Computed values

1. HgZrO$_{3}$ (mercury zirconium oxide) in R$\bar{3}$c, no. 167, temperature: 300: Boltzmann equation in PET-MAD, on a structure that the potential relaxed and DFT didn't mean phonon thermal conductivity κ$_{ph}$ at 300 K from the Peierls-Boltzmann equation with a learned interatomic potential 7.08 W/m-K, largest principal value of the lattice thermal conductivity tensor at 300 K (machine learning interatomic potential, phonon BTE) 7.17 W/m-K, lattice contribution to the thermal conductivity at 300 K, minimized over direction (Boltzmann equation, ML interatomic potential) 7.03 W/m-K, lattice thermal conductivity anisotropy ratio κ$_{max}$/κ$_{min}$ at 300 K (BTE, machine-learned potential) 1.02, mean lattice contribution to the thermal conductivity at 300 K with all elements monoisotopic (Boltzmann equation, machine-learnt potential) 7.15 W/m-K, mean relative phonon linewidth at 300 K (BTE, machine-learning potential) 2.6 %